gaseous Cr(CO)4(SMe2), name: tetracarbonyl(dimethyl sulfide)chromium by ωB97M-V//ωB97X-D3(BJ) (remark: not checked against measurements) => VEA 0.95 eV, adiabatic electron affinity E$_{ea}$ 1.16 eV, VDE (anion) 1.53 eV